## a-InGaZnO₄ at a low density of 5.24 g/cm³, In atom (bonded to 6 O; 2.59 Å from the defect) at an O vacancy holding two H (charge +2; as one H on metal and a hydroxyl; the missing O was bonded to 2 Ga and 2 Zn; nearest metals Ga at 1.8 Å, Ga at 1.9 Å, Zn at 2.6 Å, Zn at 3.4 Å and Zn at 3.6 Å)
r2SCAN meta-GGA results
remark: not checked against measurements; a learned potential made the glass; includes a lasting rearrangement of the glass; without the cell's charged background, about 0.2 eV higher per unit of positive charge; with the core hole its sign may differ
initial-state contribution to the In 1s binding energy shift from the average over In atoms in the defect-free film: 0.07 eV
ΔEB(In 1s, initial state) with respect to the same site in the defect-free cell: -0.20 eV